First-principles data

Cs3Li2CeCl9 (P-3m1)
functional: r2SCAN+rVV10
VB1–VB2 splitting: 0.00 eV

Cu6TaVTe8 (P-4m2)
functional: r2SCAN+rVV10
VB1–VB2 splitting: 0.00 eV

cesium lithium lead oxide Cs₂Li₁₄Pb₃O₁₄ (Immm)
functional: r2SCAN
VB1–VB2 splitting: 0.01 eV

K2UTiO6 (Fm-3m)
functional: r2SCAN
VB1–VB2 splitting: 0.00 eV

strontium tin telluride Sr₃SnTe₄ (P4/mmm)
functional: r2SCAN+rVV10
VB1–VB2 splitting: 1.10 eV

sodium thallium sulfide NaTlS₂ (R-3m)
functional: r2SCAN
VB1–VB2 splitting: 0.00 eV

Na₂B₁₂H₁₂ (P2₁/c)
functional: r2SCAN
VB1–VB2 splitting: 0.00 eV

GaRhO3 (R-3)
functional: r2SCAN
VB1–VB2 splitting: 0.00 eV

C₁₀H₁₀F₄N₃NbO (Cc)
functional: r2SCAN+rVV10
VB1–VB2 splitting: 0.00 eV

K2TbIO6 (Fm-3m)
functional: r2SCAN
VB1–VB2 splitting: 0.00 eV

potassium gold hydride KAuH₃ (I4/mmm)
functional: r2SCAN
VB1–VB2 splitting: 1.21 eV

copper gold sulfide CuAuS (Cmcm)
functional: r2SCAN
VB1–VB2 splitting: 0.05 eV

indium gallium hafnium chloride InGaHfCl₆ (P312)
functional: r2SCAN+rVV10
VB1–VB2 splitting: 0.36 eV

C11H10N2O3 (P21/m)
functional: r2SCAN+rVV10
VB1–VB2 splitting: 0.00 eV

lithium calcium tantalum oxide Li₂CaTa₂O₇ (I4/mmm)
functional: r2SCAN
VB1–VB2 splitting: 0.00 eV

sodium palladium phosphide Na₆PdP₂ (R-3m)
functional: r2SCAN
VB1–VB2 splitting: 0.00 eV

RuSbAs (P2₁/c)
functional: r2SCAN
VB1–VB2 splitting: 0.00 eV

C₁₂H₈Br₂O (Ccc2)
functional: r2SCAN+rVV10
VB1–VB2 splitting: 0.00 eV

Bi₃AsO₇ (P-1)
functional: r2SCAN
VB1–VB2 splitting: 0.06 eV

barium yttrium fluoride Ba₂YF₇ (Pnma)
functional: r2SCAN
VB1–VB2 splitting: 0.00 eV

Sr₂SiTe₂S₂ (P2₁/m)
functional: r2SCAN+rVV10
VB1–VB2 splitting: 0.62 eV

HfHSeBr (R3m)
functional: r2SCAN+rVV10
VB1–VB2 splitting: 0.77 eV

Tl3Sr2PaSe6 (C2/m)
functional: r2SCAN+rVV10
VB1–VB2 splitting: 0.60 eV

copper platinum rhodium sulfide CuPtRhS₄ (Imma)
functional: r2SCAN
VB1–VB2 splitting: 0.00 eV